Task: estimate the DFT-r2SCAN result for tetragonal Bi3O4Br (P4/mmm, no. 123).
Answer: lattice constant a 3.949 Å, lattice constant c 9.350 Å, density 8.780 g/cm³ and mean distance to the nearest neighbour 2.433 Å